compound  system  theory  remark  result
the gas-phase reaction IrCl → Ir + Cl  -  a collision-limit estimate on PBE0-D3(BJ)  not checked against measurements; spin-orbit coupling is treated only roughly  log10 of an upper bound on the high-pressure rate constant in s⁻¹ (200 °C) -22.3; log10 of an upper bound on the high-pressure rate constant in s⁻¹ (300 °C) -15.8; log10 of an upper bound on the high-pressure rate constant in s⁻¹ (400 °C) -11.2
the gas-phase reaction Zr(MeCp)Br3 → Zr(MeCp)Br2 + Br  -  a collision-limit estimate on PBE0-D3(BJ)  not checked against measurements  log10 of an upper bound on the high-pressure rate constant in s⁻¹ (200 °C) -25.6; log10 of an upper bound on the high-pressure rate constant in s⁻¹ (300 °C) -18.1; log10 of an upper bound on the high-pressure rate constant in s⁻¹ (400 °C) -12.8
the gas-phase reaction SiMe(OH)3 → SiMe(OH)2 + OH  -  a collision-limit estimate on PBE0-D3(BJ)  not checked against measurements  log10 of an upper bound on the high-pressure rate constant in s⁻¹ (200 °C) -41.5; log10 of an upper bound on the high-pressure rate constant in s⁻¹ (300 °C) -31.0; log10 of an upper bound on the high-pressure rate constant in s⁻¹ (400 °C) -23.7
the gas-phase reaction NbF4(OiPr) → NbF4 + OiPr  -  a collision-limit estimate on CCSD(T)//PBE0-D3(BJ)  not checked against measurements  log10 of an upper bound on the high-pressure rate constant in s⁻¹ (200 °C) -25.5; log10 of an upper bound on the high-pressure rate constant in s⁻¹ (300 °C) -17.7; log10 of an upper bound on the high-pressure rate constant in s⁻¹ (400 °C) -12.2
the gas-phase reaction Mo(NtBu)2Me2 → Mo(NtBu)2Me + Me  -  a collision-limit estimate on r2SCAN-D4//PBE0-D3(BJ)  not checked against measurements  log10 of an upper bound on the high-pressure rate constant in s⁻¹ (200 °C) -12.0; log10 of an upper bound on the high-pressure rate constant in s⁻¹ (300 °C) -6.6; log10 of an upper bound on the high-pressure rate constant in s⁻¹ (400 °C) -2.9
gas-phase reaction Ni(PMe3)4 → Ni(PMe3)3 + PMe3  -  a collision-limit estimate on PBE0-D3(BJ)  not checked against measurements  log10 of an upper bound on the high-pressure rate constant in s⁻¹ (200 °C) 5.4; log10 of an upper bound on the high-pressure rate constant in s⁻¹ (300 °C) 8.3; log10 of an upper bound on the high-pressure rate constant in s⁻¹ (400 °C) 10.3
the gas-phase reaction Bi(NH2)3 → Bi(NH2)2 + NH2  -  a collision-limit estimate on PBE0-D3(BJ)  not checked against measurements  log10 of an upper bound on the high-pressure rate constant in s⁻¹ (200 °C) -7.7; log10 of an upper bound on the high-pressure rate constant in s⁻¹ (300 °C) -3.2; log10 of an upper bound on the high-pressure rate constant in s⁻¹ (400 °C) 0.0
gas-phase reaction SiF3(OiPr) → SiF2(OiPr) + F  -  a collision-limit estimate on CCSD(T)//PBE0-D3(BJ)  not checked against measurements  log10 of an upper bound on the high-pressure rate constant in s⁻¹ (200 °C) -58.2; log10 of an upper bound on the high-pressure rate constant in s⁻¹ (300 °C) -45.0; log10 of an upper bound on the high-pressure rate constant in s⁻¹ (400 °C) -35.7
gas-phase reaction Rh(CO)3(NO) → Rh(CO)3 + NO  -  a collision-limit estimate on CCSD(T)//PBE0-D3(BJ)  not checked against measurements  log10 of an upper bound on the high-pressure rate constant in s⁻¹ (200 °C) 1.0; log10 of an upper bound on the high-pressure rate constant in s⁻¹ (300 °C) 4.1; log10 of an upper bound on the high-pressure rate constant in s⁻¹ (400 °C) 6.4
the gas-phase reaction Mg(vinyl)2 → Mg(vinyl) + vinyl  -  a collision-limit estimate on CCSD(T)//PBE0-D3(BJ)  not checked against measurements  log10 of an upper bound on the high-pressure rate constant in s⁻¹ (200 °C) -15.1; log10 of an upper bound on the high-pressure rate constant in s⁻¹ (300 °C) -9.3; log10 of an upper bound on the high-pressure rate constant in s⁻¹ (400 °C) -5.2
the gas-phase reaction Ti(C5Me5)Cl3 → Ti(C5Me5)Cl2 + Cl  -  a collision-limit estimate on ωB97M-V//PBE0-D3(BJ)  not checked against measurements  log10 of an upper bound on the high-pressure rate constant in s⁻¹ (200 °C) -21.4; log10 of an upper bound on the high-pressure rate constant in s⁻¹ (300 °C) -14.7; log10 of an upper bound on the high-pressure rate constant in s⁻¹ (400 °C) -10.0
gas-phase reaction BMe2(OMe) → BMe2 + OMe  -  a collision-limit estimate on CCSD(T)//PBE0-D3(BJ)  not checked against measurements  log10 of an upper bound on the high-pressure rate constant in s⁻¹ (200 °C) -44.1; log10 of an upper bound on the high-pressure rate constant in s⁻¹ (300 °C) -33.0; log10 of an upper bound on the high-pressure rate constant in s⁻¹ (400 °C) -25.2
the gas-phase reaction BH3(PH3) → BH3 + PH3  -  a collision-limit estimate on CCSD(T)//PBE0-D3(BJ)  not checked against measurements  log10 of an upper bound on the high-pressure rate constant in s⁻¹ (200 °C) 7.4; log10 of an upper bound on the high-pressure rate constant in s⁻¹ (300 °C) 9.1; log10 of an upper bound on the high-pressure rate constant in s⁻¹ (400 °C) 10.3
gas-phase reaction Zr(OMe)4(thf) → Zr(OMe)4 + THF  thf: tetrahydrofuran  a collision-limit estimate on CCSD(T)//PBE0-D3(BJ)  not checked against measurements  log10 of an upper bound on the high-pressure rate constant in s⁻¹ (200 °C) 12.1
gas-phase reaction MgCl(hmds) → MgCl + hmds  hmds: bis(trimethylsilyl)amido  a collision-limit estimate on CCSD(T)//PBE0-D3(BJ)  not checked against measurements  log10 of an upper bound on the high-pressure rate constant in s⁻¹ (200 °C) -26.3; log10 of an upper bound on the high-pressure rate constant in s⁻¹ (300 °C) -18.4; log10 of an upper bound on the high-pressure rate constant in s⁻¹ (400 °C) -12.9
the gas-phase reaction InBr3(AsH3) → InBr3 + AsH3  -  a collision-limit estimate on r2SCAN-D4//PBE0-D3(BJ)  not checked against measurements  log10 of an upper bound on the high-pressure rate constant in s⁻¹ (200 °C) 11.5; log10 of an upper bound on the high-pressure rate constant in s⁻¹ (300 °C) 12.5; log10 of an upper bound on the high-pressure rate constant in s⁻¹ (400 °C) 13.1
the gas-phase reaction InMe2Ph → InMe2 + Ph  -  a collision-limit estimate on ωB97M-V//PBE0-D3(BJ)  not checked against measurements  log10 of an upper bound on the high-pressure rate constant in s⁻¹ (200 °C) -15.6; log10 of an upper bound on the high-pressure rate constant in s⁻¹ (300 °C) -9.5; log10 of an upper bound on the high-pressure rate constant in s⁻¹ (400 °C) -5.2
gas-phase reaction [GaH2I]2 → 2 GaH2I  -  a collision-limit estimate on PBE0-D3(BJ)  not checked against measurements  log10 of an upper bound on the high-pressure rate constant in s⁻¹ (200 °C) 6.9; log10 of an upper bound on the high-pressure rate constant in s⁻¹ (300 °C) 8.8; log10 of an upper bound on the high-pressure rate constant in s⁻¹ (400 °C) 10.2
gas-phase reaction GeCl3(Me-amd) → GeCl2(Me-amd) + Cl  Me-amd: N,N'-dimethylacetamidinato  a collision-limit estimate on PBE0-D3(BJ)  not checked against measurements  log10 of an upper bound on the high-pressure rate constant in s⁻¹ (200 °C) -22.0; log10 of an upper bound on the high-pressure rate constant in s⁻¹ (300 °C) -15.1; log10 of an upper bound on the high-pressure rate constant in s⁻¹ (400 °C) -10.2
gas-phase reaction InCl2(NCO) → InCl2 + NCO  -  a collision-limit estimate on PBE0-D3(BJ)  not checked against measurements  log10 of an upper bound on the high-pressure rate constant in s⁻¹ (200 °C) -18.4; log10 of an upper bound on the high-pressure rate constant in s⁻¹ (300 °C) -12.0; log10 of an upper bound on the high-pressure rate constant in s⁻¹ (400 °C) -7.5
gas-phase reaction ZnH(OMe) → ZnH + OMe  -  a collision-limit estimate on r2SCAN-D4//PBE0-D3(BJ)  not checked against measurements  log10 of an upper bound on the high-pressure rate constant in s⁻¹ (200 °C) -20.3; log10 of an upper bound on the high-pressure rate constant in s⁻¹ (300 °C) -13.7; log10 of an upper bound on the high-pressure rate constant in s⁻¹ (400 °C) -9.1
the gas-phase reaction SnF3(OH) → SnF3 + OH  -  a collision-limit estimate on ωB97M-V//PBE0-D3(BJ)  not checked against measurements  log10 of an upper bound on the high-pressure rate constant in s⁻¹ (200 °C) -21.8; log10 of an upper bound on the high-pressure rate constant in s⁻¹ (300 °C) -14.9; log10 of an upper bound on the high-pressure rate constant in s⁻¹ (400 °C) -10.2
gas-phase reaction Ga(MeCp) → Ga + MeCp  -  a collision-limit estimate on CCSD(T)//PBE0-D3(BJ)  not checked against measurements  log10 of an upper bound on the high-pressure rate constant in s⁻¹ (200 °C) -21.1; log10 of an upper bound on the high-pressure rate constant in s⁻¹ (300 °C) -14.5; log10 of an upper bound on the high-pressure rate constant in s⁻¹ (400 °C) -9.8
gas-phase reaction CoMe(CO)4 → CoMe(CO)3 + CO  -  a collision-limit estimate on ωB97M(2)//PBE0-D3(BJ)  not checked against measurements; a ground state's spin is unsure  log10 of an upper bound on the high-pressure rate constant in s⁻¹ (200 °C) -0.3; log10 of an upper bound on the high-pressure rate constant in s⁻¹ (300 °C) 3.0; log10 of an upper bound on the high-pressure rate constant in s⁻¹ (400 °C) 5.3